{"formula": "the gas-phase dissociation Ti(NMe2)(OH)2 → Ti(NMe2)(OH) + OH", "xc": "r2SCAN-D4//ωB97X-D3(BJ)", "remark": "not checked against measurements", "bond dissociation energy at 0 K [eV]": 5.26}
{"formula": "SiH4 on fluorinated α-Al2O3(0001), bridging F density 15.3 × 10¹⁴ cm⁻²", "case": "coverage 0.73 per nm², intact", "xc": "r2SCAN+rVV10", "remark": "not checked against measurements", "binding energy to the surface (negative if bound) [eV]": -0.16}
{"formula": "HNEt2 adsorbed on amorphous HfO2 with 6.7 OH per nm²", "case": "coverage 0.84 per nm², intact", "xc": "r2SCAN+rVV10", "remark": "not checked against measurements; one small patch, and a learned potential made the glass", "binding energy to the surface (negative if bound) [eV]": -1.42}
{"formula": "tetragonal (P42/nmc) ZrO2 with Al on 12.5% of the cation sites, Ge on 6.25% of the cation sites and compensating vacancies on 3.12% of the O sites", "case": "stress-free, one quasi-random Zr26Al4Ge2O62 cell", "xc": "r2SCAN+rVV10", "remark": "the tetragonal cell is distorted, and is tetragonal only on average", "O effective coordination number": 2.9, "mean bond distance of O to its bonded neighbours [Å]": 2.058}
{"formula": "C54 TiSi2(001) / about 5 Å of melt-quenched TaN / C54 TiSi2(001) junction", "case": "mean of 3 small samples, listed from the bottom up, close-packed rows parallel, with a the shortest axis and c the longest", "xc": "r2SCAN + Landauer transport", "remark": "this method missed its lab check on sharp joins of pure metals; a learned potential made the glass; the film is partly ordered; the film has reacted with the leads", "Sharvin-corrected specific resistance [fΩ m²]": 4.01}
{"formula": "180° (100) domain wall of tetragonal PbTiO3", "case": "at -2% biaxial strain across the polar axis", "xc": "PBEsol", "remark": "the same calculation in r2SCAN+rVV10 missed its lab check", "2ξ from tanh fit of the wall profile [Å]": 2.1}
{"formula": "La2Al3Ge4 (lanthanum aluminum germanide)", "sg": "No. 64", "case": "r2SCAN structure, axes a < c < b", "xc": "PBEsol", "resistivity–mean free path product for transport along a, constant-λ approximation [×10⁻¹⁶ Ω m²]": 17.8, "ρ₀λ product along b (constant mean free path approximation) [×10⁻¹⁶ Ω m²]": 52.6, "ρ₀λ product along c (constant mean free path approximation) [×10⁻¹⁶ Ω m²]": 30.1, "resistivity times electron mean free path (same λ for all states, from the directional mean of the conductivity) [×10⁻¹⁶ Ω m²]": 27.6}
{"formula": "gaseous AlCl2(OSiH3)", "case": "name: dichloro(siloxo)aluminium", "xc": "ωB97M-V//ωB97X-D3(BJ)", "remark": "not checked against measurements", "ionisation energy (vertical) [eV]": 11.42, "adiabatic ionization energy (AIE) [eV]": 10.70, "electron affinity E(optimized neutral) − E(optimized anion) [eV]": 1.02, "vertical electron detachment energy of the anion [eV]": 2.38}
{"formula": "gaseous IrOF4⁻", "case": "triplet, anion of: tetrafluorooxoiridium", "xc": "PBE0-D3(BJ)//ωB97X-D3(BJ)", "remark": "the singlet is spin-contaminated, so the true gap is probably about twice this", "electronic energy difference (singlet minus triplet) [eV]": 0.29}
{"formula": "amorphous SiN:H network in which H makes up 20% of the atoms (Si44N62H26 cell)", "case": "reaction Si-H + CH3OH → Si-OCH3 + H2 of one molecule with one Si-H bond, at one 1.49 Å bond picked for a low product, with the attacked Si bonded to 1 H and 3 N, and the leaving H to 1 Si, at the transition state", "xc": "r2SCAN+rVV10", "remark": "the glass is a bond-switching model", "imaginary-mode wavenumber with the rest of the host held rigid [cm-1]": 1052, "distance of the departing hydrogen atom from the attacked silicon atom [Å]": 1.67, "r(Si_attacked–O_molecule) [Å]": 1.87, "separation between the incoming molecule's O and the transferred H [Å]": 1.13, "H···H separation (leaving atom to transferred atom) [Å]": 1.08}
{"formula": "thermal CoSi2 ALD on Si-terminated CoSi2(111) with the amidinate precursor Co(Me-amd)2 followed in turn by the co-reactants SiH4 and H2", "case": "doses: 10 Pa for 2 s then 100 Pa for 10 s then 100 Pa for 10 s, with 5 s purges, Me-amd: N,N'-dimethylacetamidinate", "xc": "a mean-field microkinetic model on RPBE//rev-vdW-DF2 (worse than guessing on published processes)", "remark": "this model missed its lab check; growth from the precursor alone may be false; the precursor already loosens a ligand as it lands; the model has no sink for the precursor's carbon, so any that stays limits growth; no growth of CoSi2, with solid C favoured; that may be false, as this functional puts deposition too far uphill; not yet steady; deposition starts late, within 200 more cycles", "net Co GPC at 100 °C [atoms/nm²]": 0.013, "net Si GPC at 100 °C [atoms/nm²]": 0.00}
{"formula": "amorphous InGaZnO4 of low density (5.24 g/cm³)", "case": "O atom (bonded to 1 In, 1 Ga and 2 Zn; 2.94 Å from the defect) at an O vacancy holding one H (charge -1; as H on metal; the missing O was bonded to 1 Ga and 2 Zn; nearest metals Zn at 1.6 Å, Ga at 1.7 Å, Zn at 2.1 Å, Zn at 2.8 Å and Zn at 3.7 Å)", "xc": "HSE06 on r2SCAN geometries", "remark": "such values missed their lab check; a learned potential made the glass; it may ionize in a larger cell; metals trap two of the electrons, and in HSE06 such forms are almost never as stable as charge +1; the sign means little, as η is near 1", "C_Q(¹⁷O) [MHz]": 3.49}
{"formula": "amorphous SiO2 with 4.1 OH per nm²", "case": "reaction O-H* + MoCl5 → O-MoCl4* + HCl at a full inhibitor layer of CF3COOH (bound by CF3COOH + OH* → C2O2F3* + H2O; 3.4 per nm²), 1.45 nm² cell", "xc": "HSE06-D3(BJ)//r2SCAN+rVV10", "remark": "not checked against measurements; one patch of a glass that a learned potential made; the slab has a lower form", "reaction energy between isolated reactants and isolated products [eV]": 0.85}
{"formula": "V_O + N near the interface of a-Al2O3 on a-InGaZn4O7", "case": "2.2 Å into the amorphous InGaZn4O7 from interface 1", "xc": "HSE06", "remark": "one site in one model; the passivant doesn't stay bonded at the defect", "net spin polarization N↑ − N↓ in charge state +4 [Bohr magnetons]": 1, "nearest-neighbor distance of the N atom, to O, charge state +4 [Å]": 1.128, "IAO-based partial atomic charge on N at total charge +4 [e]": 0.04, "maximum Hirshfeld spin moment on a single atom (N), charge state +4 [Bohr magnetons]": 0.47}
{"formula": "bixbyite diindium trioxide", "case": "Nb atom occupying an In lattice site, C2-symmetric In site, charge +2, no free-carrier scattering, 1e20 defects/cm³", "xc": "r2SCAN + T-matrix and Boltzmann transport", "remark": "this method missed its lab check on dopants that give free carriers", "⟨τph-def⁻¹⟩ at 0.5 THz (mass difference only) [ns⁻¹]": 0.00057, "⟨τph-def⁻¹⟩ at 1 THz (mass difference only) [ns⁻¹]": 0.0090, "⟨τph-def⁻¹⟩ at 1.5 THz (mass difference only) [ns⁻¹]": 0.048, "⟨τph-def⁻¹⟩ at 2 THz (mass difference only) [ns⁻¹]": 0.16, "⟨τph-def⁻¹⟩ at 3 THz (mass difference only) [ns⁻¹]": 1.1, "⟨τph-def⁻¹⟩ at 4 THz (mass difference only) [ns⁻¹]": 4.4}
{"formula": "a-Si3N4 surface bearing 4.3 NH2 groups and 4.3 NH groups per nm²", "case": "tetrakis(dimethylamido)zirconium adsorbed, 1.16 nm² cell", "xc": "rev-vdW-DF2//r2SCAN+rVV10", "remark": "not checked against measurements; one patch of a glass that a learned potential made; the slab has a lower form", "molecular ΔE_ads (negative for binding) [eV]": -0.99}
{"formula": "interstitially incorporated Ru in H-containing amorphous SiOCN (11% H)", "case": "mean over cells' lowest sites", "xc": "r2SCAN+rVV10 on r2SCAN geometries", "remark": "not checked against measurements; the glass is a bond-switching model; inside a band", "(3+/2+) thermodynamic transition level above the valence band edge [eV]": -0.78}
{"formula": "interstitial C at the interfaces of SiO2 with both polar surfaces of 4H-SiC", "case": "1.0 Å into the amorphous SiO2 from interface 1, the Si face, (0001), of 4H-SiC against SiO2, bonded to 1 H + 1 O + 1 Si at charge +2, bonded to 1 O + 3 Si at charge -2", "xc": "TASK", "remark": "one site in one model; one charge is only metastable; the defect moves or rebonds away from this site; the same calculation in HSE06 missed its lab check", "(+2/0) charge transition level above the VBM of 4H-SiC [eV]": -0.21, "(+1/0) charge transition level above the VBM of 4H-SiC [eV]": -0.58, "(0/-2) charge transition level above the VBM of 4H-SiC [eV]": 3.65}
{"formula": "(2×1) oxygen-covered Mo(110) surface at half-monolayer coverage in threefold sites", "case": "reaction WF6 → WF5* + F* (dissociative adsorption), 1.12 nm² cell", "xc": "r2SCAN+rVV10", "remark": "a structure isn't fully relaxed", "ZPE correction to the activation barrier, relative to the adsorbed state [eV]": -0.01, "difference in zero-point energy between the transition state and the separated reactants [eV]": 0.01}
{"formula": "isolated Ru adatom on a pseudomorphic Nb monolayer on Ta(110)", "xc": "transition-state theory on PBEsol with r2SCAN+rVV10's prefactor", "remark": "not checked against measurements; the added element's arrangement is assumed", "per-path rate constant for hopping in the lowest-barrier direction at 25 °C [s⁻¹]": 1600, "per-path rate constant for hopping in the lowest-barrier direction at 100 °C [s⁻¹]": 100000, "per-path rate constant for hopping in the lowest-barrier direction at 250 °C [s⁻¹]": 1.1e+07, "per-path rate constant for hopping in the lowest-barrier direction at 400 °C [s⁻¹]": 1.6e+08}
{"formula": "Si0.5Ge0.5(100)-2×1 with 1 ML of H (one on every dimer atom)", "case": "O atom (bonded to O, and to Si of the surface; one of 2 alike) of intact adsorbed O3, coverage 0.82 per nm²", "xc": "HSE06 ΔSCF on r2SCAN+rVV10 geometries", "remark": "one random arrangement of the alloy; at best metastable, as a reacted form is lower; a bond of the surface opens; less sure, as electrons probably drifted into a level that the hole pulls down", "binding energy Eb of the oxygen 1s level with respect to the vacuum level of the surface without adsorbates (calibrated to one measured line) [eV]": 537.11}
{"formula": "the reaction CCHCH2CCCHCHC* → CCH2CHC* + CCHCHC* on Ru(0001) precovered with 2.0 CN per nm²", "case": "1.02 nm² cell", "xc": "harmonic transition-state theory on optB88-vdW//rev-vdW-DF2", "remark": "the same calculation in rev-vdW-DF2 missed its lab check on clean surfaces' barriers; close to its periodic image, so may depend on the cell's size", "log10(kf/s⁻¹) at 200 °C": 4.1, "log10(kf/s⁻¹) at 300 °C": 5.7, "log10(kf/s⁻¹) at 400 °C": 6.8, "log10 kb (s⁻¹ per site, unit coverages) at 300 °C": 1.6}
{"formula": "magnesium monoxide", "case": "Ce atom occupying a Mg lattice site", "xc": "r2SCAN with HSE06 band edges", "remark": "a further charge may be stable; a lower state may be missing; not checked against measurements", "lowest stable net charge [e]": 0.00}
{"formula": "Heusler ScPd2Sn", "sg": "No. 225", "case": "r2SCAN structure", "xc": "r2SCAN+SOC + Boltzmann transport with a constant mean free path", "remark": "not checked against measurements", "[ρ(B) − ρ(0)]/ρ(0) (orbital, B ⊥ J, mean of three axes, Bλ = 100 T nm) [%]": 0.97, "[ρ(B) − ρ(0)]/ρ(0) (orbital, B ⊥ J, mean of three axes, Bλ = 1000 T nm) [%]": 33, "longitudinal orbital magnetoresistance Δρ/ρ at Bℓ = 100 T nm, averaged over three axes [%]": 0.78, "longitudinal orbital magnetoresistance Δρ/ρ at Bℓ = 1000 T nm, averaged over three axes [%]": 22}
{"formula": "AlN, layered hexagonal, buckling suppressed by constraint, Dy dopant on 4.17% of cation sites", "case": "stress-free, one quasi-random Al46Dy2N48 cell", "xc": "LDA", "remark": "not checked against measurements", "relative energy (wurtzite phase = 0) [meV per formula unit]": 185.6}
{"formula": "splitting of adsorbed SiHCl3 into adsorbed SiCl3 and one hydrogen adatom on the silicon-terminated (210) face of TiSi (axis lengths b < c < a)", "xc": "harmonic transition-state theory on optB88-vdW//rev-vdW-DF2", "remark": "the same calculation in rev-vdW-DF2 missed its lab check on barriers", "log10(kf/s⁻¹) at 200 °C": 12.9, "log10(kf/s⁻¹) at 300 °C": 12.9, "log10(kf/s⁻¹) at 400 °C": 12.9, "log10 kb (s⁻¹ per site, unit coverages) at 300 °C": 9.1, "log10 of the reactive uptake coefficient per gas-surface collision at T = 300 °C": 0.0}
{"formula": "amorphous ternary oxide containing indium and zinc in a mole ratio of 5 to 1", "case": "H atom (neighbours In at 1.98 Å (which has 4 O), In at 2.01 Å (5 O), In at 2.34 Å (5 O); nearest O at 2.52 and 2.62 Å; H at 2.29 Å) at an O vacancy holding two H (charge 0; as two H on metals; the missing O was bonded to 3 In; nearest metals In at 2.0 Å, In at 2.1 Å, In at 2.3 Å, In at 2.8 Å and In at 3.3 Å)", "xc": "LAK on r2SCAN geometries", "remark": "such values missed their lab check, which had only other elements; a learned potential made the glass; the sign means little, as η is near 1", "²H QCC (C_Q) [MHz]": -0.027, "asymmetry parameter of the nuclear quadrupole interaction": 0.93}
{"formula": "one HF molecule on free-standing monolayer 1H-WS2 with two S vacancies, one in each face and as close as they can be", "xc": "r2SCAN+rVV10", "remark": "r2SCAN+rVV10 missed its lab check on the few such cases measured; one such state, which may not be the lowest", "energy relative to the free gas (dissociated and chemisorbed) [eV]": -0.84}
{"formula": "tetragonal germanium(IV) oxide", "case": "interstitial Ru, in the growth that favours it most, with chemical potentials relative to the elements of 0 eV for Ru", "xc": "r2SCAN with HSE06 band edges", "remark": "a lower state may be missing; an unsure finite-size correction; not checked against measurements", "formation energy at the VBM for charge state +4 [eV]": -1.43, "formation energy at the VBM for charge state +3 [eV]": -0.70}
{"formula": "gaseous WH4", "case": "name: tungsten tetrahydride", "xc": "ωB97M-V//ωB97X-D3(BJ)", "E(cation//cation) − E(cation//neutral) [eV]": -0.06, "anion energy change on optimisation from the neutral molecule's geometry [eV]": -0.34}
{"formula": "gas-phase ion-pair dissociation e⁻ + SO2(OH) → SO(OH)⁺ + O⁻ + e⁻", "xc": "ωB97M-V//ωB97X-D3(BJ)", "remark": "not checked against measurements", "thermochemical reaction threshold ΔE(0 K) [eV]": 10.99}
{"formula": "one Ar atom on free-standing monolayer h-BN with a triangular nine-atom hole (six B and three N) whose 9 rim atoms each carry one H", "case": "in its physisorption well", "xc": "r2SCAN+rVV10", "theoretical occupied–unoccupied gap at the Brillouin-zone centre (96-atom periodic sheet) [eV]": 4.82}